[DD-RSH-CAM] HfZrO4 (Cmmm), Ti on Zr's site (remark: less sure for a partly filled d or f shell; this method missed its lab check): (1+/0) defect level above the top of the valence band = 1.47 eV, (1+/0) defect level below the bottom of the conduction band = 4.98 eV, (0/1-) defect level above the top of the valence band = 4.02 eV, (0/1-) defect level below the bottom of the conduction band = 2.43 eV
[DD-r2SCAN] beta-gallium oxide, Rh_{Ga}, lowest-energy structure taken separately for each charge (remark: not checked against measurements): (2+/1+) defect level above the top of the valence band = 0.81 eV, pressure coefficient of ε(+2/+1) − E_V = -4 meV/GPa, ∂(E_CBM − ε(+2/+1))/∂P = 48 meV/GPa
[r2SCAN+rVV10+SOC] adatom of H on free-standing monolayer WSe2 (2H) under 4% biaxial tension (remark: depends on the cell's size; the same atoms are lower as another defect; such values missed their lab check): (1+/0) defect level above the top of the valence band = 0.47 eV, (1+/0) defect level below the bottom of the conduction band = 0.49 eV, ε(+1/0) vs. vacuum = -4.79 eV, (0/1-) defect level above the top of the valence band = 1.14 eV, (0/1-) defect level below the bottom of the conduction band = -0.18 eV, ε(0/-1) vs. vacuum = -4.12 eV
[HSE06] zinc-blende ZnS (F-43m), N_{S}, lowest-energy structure taken separately for each charge (remark: not checked against measurements): (0/1-) defect level above the top of the valence band = 0.36 eV, pressure coefficient of ε(0/-1) − E_V = -75 meV/GPa, ∂(E_CBM − ε(0/-1))/∂P = 138 meV/GPa
[r2SCAN with HSE06 band edges] cubic zinc selenide, Ta_{i} (remark: a lower state may be missing; spin-orbit coupling matters here, and is left out; less sure for a partly filled d or f shell; an unsure finite-size correction; the host's gap may be too narrow): (3+/2+) defect level above the top of the valence band = 0.41 eV, (3+/2+) defect level below the bottom of the conduction band = 2.01 eV
[HSE06] monoclinic ZrO2 (P21/c), As on Zr's site, in its lowest form at each charge (remark: not checked against measurements): (1+/1-) defect level above the top of the valence band = 2.38 eV, pressure coefficient of ε(+1/-1) − E_V = 30 meV/GPa, ∂(E_CBM − ε(+1/-1))/∂P = -34 meV/GPa
[HSE06] zinc-blende aluminum arsenide (F-43m), W_{i} (remark: a lower state may be missing; spin-orbit coupling matters here, and is left out; less sure for a partly filled d or f shell; this method missed its lab check): (2+/1+) defect level above the top of the valence band = 0.57 eV, (2+/1+) defect level below the bottom of the conduction band = 1.52 eV, (1+/0) defect level above the top of the valence band = 1.13 eV, (1+/0) defect level below the bottom of the conduction band = 0.96 eV
[dielectric-dependent range-separated hybrid r2SCAN] O_Se in free-standing puckered monolayer SnSe (remark: one charge is never the lowest in HSE06 (negative U); such values missed their lab check): (1+/0) defect level above the top of the valence band = -0.16 eV, (1+/0) defect level below the bottom of the conduction band = 2.35 eV, ε(+1/0) vs. vacuum = -5.24 eV, (1-/2-) defect level above the top of the valence band = 1.87 eV, (1-/2-) defect level below the bottom of the conduction band = 0.32 eV, ε(-1/-2) vs. vacuum = -3.21 eV
[r2SCAN] nitrogen substituting for oxygen in amorphous indium gallium zinc oxide (In:Ga:Zn = 1:1:2), at an O site with original bond lengths of 1.92 and 1.95 Å (Zn–O) and 2.11 Å (In–O) (remark: a learned potential made the glass; not checked against measurements, and a related check on crystals missed; one site in one model; includes a lasting rearrangement of the glass): (1+/1-) defect level above the top of the valence band = 0.98 eV
[HSE06] substrate-free 1L 1T-HfS2 containing an intralayer C interstitial (remark: the carrier is lower when delocalised; the same atoms are lower as another defect; such values missed their lab check): (0/1-) defect level above the top of the valence band = 2.53 eV, (0/1-) defect level below the bottom of the conduction band = -0.35 eV, ε(0/-1) vs. vacuum = -4.53 eV
[HSE06] 4H-silicon carbide (P6_3mc), Ca_{Si}, lowest-energy structure taken separately for each charge (remark: not checked against measurements): (1-/2-) defect level above the top of the valence band = 1.58 eV, pressure coefficient of ε(-1/-2) − E_V = 6 meV/GPa, ∂(E_CBM − ε(-1/-2))/∂P = -4 meV/GPa
[DD-RSH-CAM] zinc-blende indium arsenide (F-43m), Rh_{In} (remark: spin-orbit coupling matters here, and is left out; less sure for a partly filled d or f shell; a lower state may be missing; this method missed its lab check): (1+/0) defect level above the top of the valence band = 0.33 eV, (1+/0) defect level below the bottom of the conduction band = 0.21 eV
[DD-RSH-CAM] wurtzite CdSe (P63mc), interstitial Cl (remark: a lower state may be missing; spin-orbit coupling matters here, and is left out; a charge may not be stable; the guest may have taken a host atom's site; this method missed its lab check): (2+/1+) defect level above the top of the valence band = 0.29 eV, (2+/1+) defect level below the bottom of the conduction band = 1.81 eV
[HSE06] InAl7N8 (Cm), Ta_{i}, alloy with an ordered atomic arrangement (remark: a lower state may be missing; spin-orbit coupling matters here, and is left out; less sure for a partly filled d or f shell; the host's gap may be too narrow; this method missed its lab check): (4+/3+) defect level above the top of the valence band = 1.72 eV, (4+/3+) defect level below the bottom of the conduction band = 2.83 eV, (3+/2+) defect level above the top of the valence band = 2.60 eV, (3+/2+) defect level below the bottom of the conduction band = 1.95 eV
[r2SCAN] N on O's site in amorphous In-Ga oxide (In:Ga = 1:2), at an O site originally bonded to Ga at 1.94 Å, Ga at 1.97 Å, In at 2.19 Å (remark: a learned potential made the glass; not checked against measurements, and a related check on crystals missed; one site in one model): (1+/1-) defect level above the top of the valence band = 1.09 eV
[HSE06] YAG (Y3Al5O12) (Ia-3d), Ta on Y's site (remark: spin-orbit coupling matters here, and is left out; less sure for a partly filled d or f shell; the host's gap may be too narrow): (2+/1+) defect level above the top of the valence band = 3.53 eV, (2+/1+) defect level below the bottom of the conduction band = 2.76 eV, (1+/0) defect level above the top of the valence band = 5.00 eV, (1+/0) defect level below the bottom of the conduction band = 1.29 eV
[HSE06] rutile tin dioxide, Ag_{Sn}, lowest-energy structure taken separately for each charge (remark: not checked against measurements): (0/1-) defect level above the top of the valence band = 1.45 eV, pressure coefficient of ε(0/-1) − E_V = 30 meV/GPa, ∂(E_CBM − ε(0/-1))/∂P = 25 meV/GPa
[r2SCAN] β-silicon nitride, Re_{Si}, spin-polarized, total moment 2 μB at charge state -5 and 1 μB at charge state -6 (remark: an unsure charge correction; this method missed its lab check): (5-/6-) defect level above the top of the valence band = 4.87 eV, (5-/6-) defect level below the bottom of the conduction band = 0.12 eV
[DD-RSH-CAM] monoclinic arsenic triselenide (P2_1/c), C_{i} (remark: a lower state may be missing; this method missed its lab check): (2+/0) defect level above the top of the valence band = 0.52 eV, (2+/0) defect level below the bottom of the conduction band = 1.67 eV, (0/1-) defect level above the top of the valence band = 1.26 eV, (0/1-) defect level below the bottom of the conduction band = 0.92 eV, (1-/2-) defect level above the top of the valence band = 1.52 eV, (1-/2-) defect level below the bottom of the conduction band = 0.67 eV
[r2SCAN+rVV10+SOC] substrate-free 1L 1T-SnS2 containing an intralayer Ni interstitial (remark: the same atoms are lower as another defect; a charge between them is left out, and may be lower; such values missed their lab check): (2+/0) defect level above the top of the valence band = 0.32 eV, (2+/0) defect level below the bottom of the conduction band = 1.63 eV, ε(+2/0) vs. vacuum = -6.79 eV
[r2SCAN+rVV10] Ge on Te's site in free-standing monolayer 2H-MoTe2 (remark: such values missed their lab check): (0/1-) defect level above the top of the valence band = 1.02 eV, (0/1-) defect level below the bottom of the conduction band = 0.15 eV, ε(0/-1) vs. vacuum = -4.05 eV, (1-/2-) defect level above the top of the valence band = 1.67 eV, (1-/2-) defect level below the bottom of the conduction band = -0.50 eV, ε(-1/-2) vs. vacuum = -3.41 eV
[DD-RSH-CAM + a hydrogenic model with r2SCAN's band mass] wurtzite zinc oxide (P6_3mc), Zr_{Zn} (remark: less sure for a partly filled d or f shell; the host's gap may be too wide): (2+/1+) defect level above the top of the valence band = 3.81 eV, (2+/1+) defect level below the bottom of the conduction band = 0.13 eV, (1+/0) defect level above the top of the valence band = 3.91 eV, (1+/0) defect level below the bottom of the conduction band = 0.03 eV
[r2SCAN with HSE06 band edges] Si2CN4 (silicon carbodiimide nitride) (Aea2), Al_{i} (remark: a lower state may be missing; the host's gap may be too narrow): (1+/0) defect level above the top of the valence band = 2.54 eV, (1+/0) defect level below the bottom of the conduction band = 3.24 eV, (0/1-) defect level above the top of the valence band = 3.38 eV, (0/1-) defect level below the bottom of the conduction band = 2.40 eV
[DD-r2SCAN] Si2N2O (disilicon dinitride oxide) (Cmc2_1), Vac_{Si}, net spin moment: 1 μB for charge -1, 0 μB for charge -2, metastable defect configuration for charge -1 (remark: one charge is never the lowest (negative U)): (1-/2-) defect level above the top of the valence band = 3.18 eV, (1-/2-) defect level below the bottom of the conduction band = 4.87 eV
[HSE06] B-niobium pentoxide (C2/c), Cr_{Nb} (remark: less sure for a partly filled d or f shell; the host's gap is unsure; this method missed its lab check): (1+/0) defect level above the top of the valence band = 1.25 eV, (1+/0) defect level below the bottom of the conduction band = 2.92 eV
[DD-r2SCAN] c-silicon, Se_{Si}-H_{i} associate, spin-polarized, total moment 0 μB at charge state +1 and 1 μB at charge state 0 (remark: depends on the cell's size): (1+/0) defect level above the top of the valence band = 1.05 eV, (1+/0) defect level below the bottom of the conduction band = 0.10 eV
[r2SCAN+rVV10 on r2SCAN geometries] interstitial Mo in amorphous GeSe2, ground-state site in each structural model, averaged over models (remark: not checked against measurements; a learned potential made the glass; the guest binds to a flaw of the glass in some cells; charge or spin leaves the guest in some cells; inside a band): (3+/2+) defect level above the top of the valence band = -0.61 eV
[DD-r2SCAN] InGaZnO4 (IGZO) (P2/m), F_{i}, cation-ordered structure, total magnetic moment 2 μB for q = +1 and 1 μB for q = 0, metastable configuration at q = 0 (remark: the same atoms are lower as another defect): (1+/0) defect level above the top of the valence band = 1.04 eV, (1+/0) defect level below the bottom of the conduction band = 3.04 eV
[DD-RSH-CAM] orthorhombic tantalum(V) nitride, Ru_{i} (remark: a lower state may be missing; less sure for a partly filled d or f shell; a charge may not be stable; an unsure finite-size correction; this method missed its lab check): (5+/4+) defect level above the top of the valence band = 0.17 eV, (5+/4+) defect level below the bottom of the conduction band = 2.13 eV
[DD-RSH-CAM] trigonal yttrium oxyfluoride, N_{F} (remark: the host's gap may be too wide): (3+/2+) defect level above the top of the valence band = 2.91 eV, (3+/2+) defect level below the bottom of the conduction band = 5.61 eV, (2+/1+) defect level above the top of the valence band = 3.48 eV, (2+/1+) defect level below the bottom of the conduction band = 5.04 eV, (1+/1-) defect level above the top of the valence band = 4.22 eV, (1+/1-) defect level below the bottom of the conduction band = 4.30 eV
[DD-r2SCAN] polar orthorhombic hafnium oxide (Pca2_1), Lu_{Hf}, spin-polarized, total moment 2 μB at charge state +1 and 1 μB at charge state 0 (remark: the same atoms are lower as another defect; the host itself traps this carrier about as well): (1+/0) defect level above the top of the valence band = 0.84 eV, (1+/0) defect level below the bottom of the conduction band = 6.03 eV
[DD-RSH-CAM] bixbyite indium oxide (Ia-3), Ba_{In}, Wyckoff 8a site, 6-fold coordinated by O, mean neighbour distance 2.18 Å (remark: a lower state may be missing; a charge may not be stable; the host's gap may be too wide; this method missed its lab check): (1+/0) defect level above the top of the valence band = 1.63 eV, (1+/0) defect level below the bottom of the conduction band = 2.05 eV, (0/1-) defect level above the top of the valence band = 1.75 eV, (0/1-) defect level below the bottom of the conduction band = 1.92 eV